At the r²SCAN+rVV10 level, a free-standing HfO2 slab (parent phase: monoclinic P21/c, orientation: (-111), cation layers: 2) (4 O replaced by 2 F apiece on each surface per 44 Å² cell) (remark: not checked against measurements; it may have no barrier to the lower form; only metastable) shows a separation of cation layers 1 and 2 (layer 1 outermost, mean of the two faces) of 3.402 Å.

According to r²SCAN+rVV10, a Pca2_1 ZrO2 (101) slab in vacuum (8 cation layers) (polar axis along c, under -3% biaxial strain, 1 OH⁻ adsorbed on the positive surface and 1 H⁺ on the negative surface per 35 Å² cell) (remark: not checked against measurements) has a cation interlayer distance d_1,2, counted from the positive polar face of 1.739 Å, a cation interlayer distance d_2,3, counted from the positive polar face of 1.853 Å, a cation interlayer distance d_3,4, counted from the positive polar face of 1.882 Å, a cation interlayer distance d_4,5, counted from the positive polar face of 1.882 Å, a cation interlayer distance d_5,6, counted from the positive polar face of 1.858 Å and a cation interlayer distance d_6,7, counted from the positive polar face of 1.958 Å.

At the r²SCAN+rVV10 level, a free-standing (011) film of 8 cation layers cut from polar orthorhombic (Pca21) Hf0.5Zr0.5O2 (polar axis c, Hf and Zr in alternate planes, 1×2 cell, with 1 × (F⁻ added on the positive face and O replaced by F on the negative face) per 75 Å² cell) (remark: not checked against measurements) shows a cation interlayer distance d_1,2, counted from the positive polar face of 1.300 Å, a cation interlayer distance d_2,3, counted from the positive polar face of 2.129 Å, a cation interlayer distance d_3,4, counted from the positive polar face of 1.628 Å, a cation interlayer distance d_4,5, counted from the positive polar face of 1.905 Å, a cation interlayer distance d_5,6, counted from the positive polar face of 1.734 Å and a cation interlayer distance d_6,7, counted from the positive polar face of 1.951 Å.